{"compound": "InAuPd2", "space_group": "P4/mmm, no. 123", "method": "MS1", "volume [Å³/atom]": 16.3}
{"compound": "TeSe2", "space_group": "P41212", "method": "rev-vdW-DF2", "volume [Å³/atom]": 30.3}
{"compound": "NiCu5Co4", "space_group": "P2/m, no. 10", "system": "+0.8% [100] uniaxial strain", "method": "GGA-PBEsol", "volume [Å³/atom]": 10.9}
{"compound": "GaSeF", "space_group": "P6_3mc, no. 186", "method": "HSE06 hybrid DFT", "volume [Å³/atom]": 15.9}
{"compound": "Si3N", "space_group": "Cmmm, no. 65", "method": "rev-vdW-DF2", "volume [Å³/atom]": 32.6}
{"compound": "Sn3Te4", "space_group": "C2/m, no. 12", "system": "at p = 4.5 GPa", "method": "GGA-PBEsol", "volume [Å³/atom]": 28.9}
{"compound": "Fe2TeSeS2", "space_group": "Pm, no. 6", "method": "MACE-MPA-0 (machine-learned potential)", "volume [Å³/atom]": 16.2}
{"compound": "ZrTaV2GeSi", "space_group": "Pm", "method": "PET-OMat-S (machine-learned potential)", "volume [Å³/atom]": 15.8}